Simulation summary

LAK on r2SCAN geometries predicts that Zn2SnO4 (P4122) with Mo at 3.1×10²¹ cm⁻³ on 25% of Sn sites (periodic neutral impurities, r2SCAN lattice of the undoped host, spin-orbit coupling neglected) (remark: not checked against measurements) has a mean energy of the minority-spin Mo d level in the conduction band (above the valence band edge) of 4.21 eV, a bottom of the minority-spin Mo d level in the conduction band (above the valence band edge) of 3.57 eV, a top of the minority-spin Mo d level in the conduction band (above the valence band edge) of 4.92 eV, a filling of the minority-spin Mo d level in the conduction band of 0.0 % and a share on Mo of the minority-spin Mo d level in the conduction band of 75 %.